DFT results

Task: estimate the r²SCAN on rescaled PBEsol geometries result for a free-standing 1.52 nm diameter [2-1-10] nanowire of Co (P63/mmc) (43 atoms per repeat) (remark: a lower magnetic state may have been missed).
Answer: highest atom-resolved magnetic moment 1.99 μ_B, lowest site magnetic moment (largest moment taken as positive) 1.78 μ_B and net magnetic moment per 43-atom cell (sum of atomic moments) 79.94 μ_B

Task: estimate the r2SCAN meta-GGA result for cleavage through a sheet of interstitial Ni in the (10-10) plane of AlN (P63mc) (wurtzite structure, 1.62 Ni per nm² or 1 per 4 primitive cells of the plane, neutral cell, cut between atomic planes 1.79 Å apart, with Al and N outermost on both sides).
Answer: largest site magnetic moment with the two halves moved rigidly far apart 0.25 μ_B

Task: estimate the RPBE on rescaled r²SCAN geometries result for an unsupported 1.82-nm-thick nanosheet with (111) faces, made of cubic Nb (No. 229) (19-layer slab) (remark: functionals differ widely on its moments).
Answer: highest atom-resolved magnetic moment 0.00 μ_B

Q: What does r2SCAN meta-GGA give for an unsupported Ø 1.18 nm nanowire with [0001] axial orientation, made of hexagonal MoP (No. 187) (24 atoms per unit cell, composition Mo12P12) (remark: magnetic here, unlike the bulk, perhaps spuriously; functionals differ widely on its moments; another spin state competes; another spin state is nearly tied, and may conduct very differently)?
A: The highest atom-resolved magnetic moment is 0.72 μ_B, the lowest site magnetic moment (largest moment taken as positive) is -0.72 μ_B and the net magnetic moment per 24-atom cell (sum of atomic moments) is 0.00 μ_B.

Task: estimate the PBEsol on rescaled r²SCAN geometries result for an unsupported Ø 0.81 nm nanowire with [2-1-10] axial orientation, made of trigonal Ta2N (No. 164) (12 atoms per unit cell, composition Ta8N4).
Answer: highest atom-resolved magnetic moment 0.23 μ_B, lowest site magnetic moment (largest moment taken as positive) -0.02 μ_B and net magnetic moment per 12-atom cell (sum of atomic moments) 0.22 μ_B

Task: estimate the r2SCAN meta-GGA result for cleavage along a (01-12) plane decorated with H interstitials in rhombohedral Al2O3 (No. 167) (α-Al2O3-type structure, 4.1 H atoms/nm² = 1 per 2D primitive cell, no net charge, split between atomic layers 1.35 Å apart to give two O-terminated faces).
Answer: maximum local magnetic moment at a rigid opening of 2.2 Å 0.28 μ_B and largest site magnetic moment with the two halves moved rigidly far apart 0.28 μ_B

Task: estimate the DFT (PBEsol) result for a free-standing 0.73 nm diameter [100] nanowire of Ni (Fm-3m) (14 atoms per repeat) (remark: a lower magnetic state may have been missed).
Answer: highest atom-resolved magnetic moment 0.81 μ_B, lowest site magnetic moment (largest moment taken as positive) 0.67 μ_B and net magnetic moment per 14-atom cell (sum of atomic moments) 10.30 μ_B

Q: What does r2SCAN meta-GGA give for decohesion between adjacent (01-12) planes in hexagonal TaN (No. 187) (structure type: WC, bulk layer spacing at the cut: 0.42 Å, terminations of the two faces: N/Ta) (remark: r2SCAN probably overstates the clean faces' magnetism)?
A: The maximum local magnetic moment at a rigid opening of 1.4 Å is 0.36 μ_B, the maximum local magnetic moment at a rigid opening of 1.9 Å is 0.51 μ_B, the maximum local magnetic moment at a rigid opening of 2.6 Å is 0.45 μ_B, the maximum local magnetic moment at a rigid opening of 3.6 Å is 0.47 μ_B and the largest site magnetic moment with the two halves moved rigidly far apart is 0.50 μ_B.

Q: What does PBEsol on rescaled r²SCAN geometries give for an unsupported Ø 0.64 nm nanowire with [001] axial orientation, made of orthorhombic Ni2Si (No. 62) (21 atoms per unit cell, composition Ni14Si7) (remark: functionals differ widely on its moments)?
A: The highest atom-resolved magnetic moment is 0.00 μ_B.

Q: What does RPBE on rescaled r²SCAN geometries give for an unsupported Ø 0.47 nm nanowire with [100] axial orientation, made of tetragonal Al3Hf (No. 139) (D022, Al3Hf per repeat unit, i.e. 4 atoms) (remark: functionals differ widely on its moments; another spin state competes)?
A: The highest atom-resolved magnetic moment is 0.00 μ_B.

Q: What does r2SCAN meta-GGA give for an unsupported Ø 1.27 nm nanowire with [110] axial orientation, made of cubic TaC (No. 225) (36 atoms per unit cell, composition Ta18C18) (remark: magnetic here, unlike the bulk, perhaps spuriously; functionals differ widely on its moments; its moments gain little, and may vanish with more k-points)?
A: The highest atom-resolved magnetic moment is 0.20 μ_B, the lowest site magnetic moment (largest moment taken as positive) is -0.17 μ_B and the net magnetic moment per 36-atom cell (sum of atomic moments) is 0.10 μ_B.

Task: estimate the RPBE on rescaled r²SCAN geometries result for an unsupported Ø 0.82 nm nanowire with [0001] axial orientation, made of hexagonal VSi2 (No. 180) (27 atoms per unit cell, composition V9Si18).
Answer: highest atom-resolved magnetic moment 1.40 μ_B, lowest site magnetic moment (largest moment taken as positive) -0.85 μ_B and net magnetic moment per 27-atom cell (sum of atomic moments) 2.29 μ_B

Task: estimate the r2SCAN meta-GGA result for cleavage through a sheet of Ga on Mo sites in the (100) plane of Mo (Im-3m) (2.52 Ga per nm² or 1 per 4 primitive cells of the plane, neutral cell, cut between atomic planes 1.58 Å apart) (remark: r2SCAN probably overstates the clean faces' magnetism).
Answer: maximum local magnetic moment at a rigid opening of 2.2 Å 0.56 μ_B and largest site magnetic moment with the two halves moved rigidly far apart 0.94 μ_B

Task: estimate the PBEsol on rescaled r²SCAN geometries result for an unsupported Ø 0.57 nm nanowire with [100] axial orientation, made of tetragonal W2N (No. 141) (9 atoms per unit cell, composition W6N3) (remark: partly reconstructed from the ideal cut).
Answer: highest atom-resolved magnetic moment 0.16 μ_B, lowest site magnetic moment (largest moment taken as positive) -0.01 μ_B and net magnetic moment per 9-atom cell (sum of atomic moments) 0.44 μ_B

Q: What does PBEsol on rescaled r²SCAN geometries give for an unsupported Ø 1.18 nm nanowire with [2-1-10] axial orientation, made of hexagonal NbSi2 (No. 180) (36 atoms per unit cell, composition Nb12Si24) (remark: partly reconstructed from the ideal cut; functionals differ widely on its moments; its moments gain little, and may vanish with more k-points)?
A: The highest atom-resolved magnetic moment is 0.08 μ_B, the lowest site magnetic moment (largest moment taken as positive) is -0.02 μ_B and the net magnetic moment per 36-atom cell (sum of atomic moments) is 0.11 μ_B.

Task: estimate the RPBE on rescaled r²SCAN geometries result for an unsupported 0.76-nm-thick nanosheet with (111) faces, made of cubic CoSi (No. 198) (O-covered top face (3 atoms per nm², ordered), Co termination cut 0.71 Å above the next Si layer, opposite face unlike it, 12 atomic planes) (remark: functionals differ widely on its moments).
Answer: highest atom-resolved magnetic moment 0.62 μ_B, lowest site magnetic moment (largest moment taken as positive) -0.40 μ_B and net magnetic moment per 25-atom cell (sum of atomic moments) 4.21 μ_B

Task: estimate the r2SCAN meta-GGA result for an unsupported 0.22-nm-thick nanosheet with (110) faces, made of tetragonal Os2Al3 (No. 139) (number of atomic layers N = 1) (remark: magnetic here, unlike the bulk, perhaps spuriously).
Answer: highest atom-resolved magnetic moment 1.10 μ_B, lowest site magnetic moment (largest moment taken as positive) -0.01 μ_B and net magnetic moment per 5-atom cell (sum of atomic moments) 2.17 μ_B